First-principles data

BaRhO2 [Cmcm, No. 63]; DFT-r2SCAN; elastic constant (C44) 23.0 GPa; elastic constant (C55) 0.2 GPa; elastic constant (C66) 37.0 GPa
CCPS [P2_1/c, No. 14]; r²SCAN+rVV10; elastic constant (C11) 135 GPa; elastic constant (C12) 38.9 GPa; elastic constant (C13) 8.5 GPa; elastic constant (C22) 133 GPa; elastic constant (C23) 9.5 GPa; elastic constant (C33) 37.4 GPa